HSE06+D3 predicts that TiKF₄ (space group P4/mmm) has a volume per atom of 16.5 Å³/atom.
PBEsol predicts that VMnLiO₅ (space group P1̄) has a volume per atom of 12.0 Å³/atom.
r²SCANh gives Lu3Hf4Nb3O20 (space group P-1) a volume per atom of 11.5 Å³/atom.
r2SCAN gives YEuLi₂O₄ (space group P2₁) a volume per atom of 13.4 Å³/atom.